First-principles data

| crystal | case | theory | remark | mean cation Bader charge in cation plane 7 [e] | mean cation Bader charge in cation plane 8 [e] |
|---|---|---|---|---|---|
| a shorted capacitor of wurtzite Al0.67Sc0.33N (0001) between Mo(110) electrodes | 8 cation planes thick, ordered alloy with zigzag chains of the rarer cation, bcc Mo strained to fit the film, single domain, with 1/3 F added for each outermost cation at its top interface, polarized away from the top interface, planes counted from the interface that the polarization points away from | r2SCAN+rVV10 | not checked against measurements; an interface reacted | 2.22 | 2.04 |